In3Sc2N5 [C2/m] / r²SCAN / calculated min. direct gap 2.222 eV
Cd2Mg6S5Te3 [P3m1] / TASK / calculated min. direct gap 1.863 eV